Simulation summary

r2SCAN+rVV10//rev-vdW-DF2 predicts that dissociation of adsorbed CH₃Cl into CH₃* and Cl* on Si-terminated TaSi₂(10-12) (remark: not checked against measurements) has an energy change of the surface reaction, each species adsorbed on its own of -2.08 eV.
RPBE//rev-vdW-DF2 gives the reaction CNH* → CN* + H* on Si-terminated ZrSi2(021) (axes c < a < b) (remark: not checked against measurements) an energy change of the surface reaction, each species adsorbed on its own of -0.67 eV.
RPBE//rev-vdW-DF2 gives the reaction AlCpI* → Al(Cp)* + I* on Al/Co-terminated CoAl(110) (remark: this method puts whole depositions too far uphill) an energy change of the surface reaction, each species adsorbed on its own of -0.81 eV.
RPBE//rev-vdW-DF2 predicts that CH₂C(O)CHC(O)O(ads) → CH₂C(O)CHCO(ads) + O(ads) on the Cu(111) surface (remark: not checked against measurements) has an energy change of the surface reaction, each species adsorbed on its own of 0.68 eV.